Simulation summary

| Crystal | Symmetry | Method | μ_0M_s [T] |
|---|---|---|---|
| RbTl2WF6 | C2/m | r2SCAN+U | 0.18 |